Computed values

r2SCAN+rVV10 predicts that MoCl5 adsorbed on a full inhibitor layer of pentanenitrile (bound by BuCN → C5H8N* + ½ H2; 2.8 per nm²), less one molecule per cell, on clean (100)-oriented TiN surface (slab cell with a surface area of 1.78 nm²) (remark: not checked against measurements; its electronic state is in doubt) has a molecular adsorption energy (negative if bound) of -5.62 eV.
optB88-vdW//r2SCAN+rVV10 gives (cyclopentadienyl)tris(dimethylamido)hafnium adsorbed on a full inhibitor layer of 1-hexyne (bound by BuCCH + OH* → C6H9* + H2O; 5.0 per nm²) on a-HfO<sub>2</sub> with an OH site density of 6.7 sites/nm² (slab cell with a surface area of 1.19 nm²) (remark: not checked against measurements; one patch of a glass that a learned potential made) a molecular adsorption energy (negative if bound) of -1.14 eV.